When Li4Mg3Cd (R-3m) is calculated with LAK, the density of states within about 0.4 eV of the Fermi energy is 0.344 states/eV per atom.
We ran PBE on B at the C position (site 1 of 2) in Si3CGe2 (Cm) (site fraction 1/6) and found that its density of states within about 0.4 eV of the Fermi energy is 0.122 states/eV per atom.
We ran SCAN on Al at the Si position (site 2 of 4) in Ni3IrSi4 (Pm) (doped with 25% aluminum) and found that its density of states within about 0.4 eV of the Fermi energy is 0.254 states/eV per atom.
When a neutral vacant Y site in AlB2-type YB2 (24 atoms/cell) is calculated with PBEsol, the density of states within about 0.4 eV of the Fermi energy is 0.319 states/eV per atom.